Simulation summary

Ca2IrPd3Ga4 in C222 by r2SCAN => near-Fermi-level density of states (DOS, window half-width ≈ 0.4 eV) 0.402 states/eV per atom
C<sub>2</sub>MgZr<sub>3</sub> in P6<sub>3</sub>/mmc, N replacing C, 1 in 12 by r2SCAN => near-Fermi-level density of states (DOS, window half-width ≈ 0.4 eV) 0.506 states/eV per atom
Hf<sub>3</sub>N<sub>4</sub>Ti in P4/mmm, neutral Hf vacancy (site 2 of 2), 32-atom cell by HSE06 => near-Fermi-level density of states (DOS, window half-width ≈ 0.4 eV) 0.282 states/eV per atom
CsCl-type InRh by N12 => near-Fermi-level density of states (DOS, window half-width ≈ 0.4 eV) 0.514 states/eV per atom
Hf<sub>5</sub>Se<sub>2</sub>Te<sub>6</sub> in C2/m by PBEsol => near-Fermi-level density of states (DOS, window half-width ≈ 0.4 eV) 0.466 states/eV per atom, ΔH<sub>mix</sub> relative to Hf<sub>5</sub>Te<sub>8</sub> (C2/m) and Hf<sub>5</sub>Se<sub>8</sub> (C2/m) 13.61 meV/atom
Co<sub>4</sub>IrTa in F-43m, neutral Co vacancy, 24-atom cell by HSE06 (remark: doubtful: the run may have ended in a false, metastable or unconverged electronic or spin state) => near-Fermi-level density of states (DOS, window half-width ≈ 0.4 eV) 0.314 states/eV per atom, spin polarization around the Fermi energy -43.03 %, net spin magnetisation per cell 30.61 μ_B
Gd<sub>2</sub>GeNi<sub>8</sub>Si in Immm by r2SCAN => near-Fermi-level density of states (DOS, window half-width ≈ 0.4 eV) 0.612 states/eV per atom, spin polarization around the Fermi energy 6.34 %, Hill shear modulus 72.64 GPa, Young's modulus E in the Hill approximation 189.6 GPa, highest Γ-point phonon frequency of the simulation cell 382.2 1/cm, largest on-site spin moment 7.074 μ_B
AcCoIrO<sub>6</sub> in P312, neutral interstitial F, 27-atom cell by r2SCAN (remark: doubtful: the average over energy may be far from the value at the Fermi level itself, and can even change the other way) => near-Fermi-level density of states (DOS, window half-width ≈ 0.4 eV) 0.444 states/eV per atom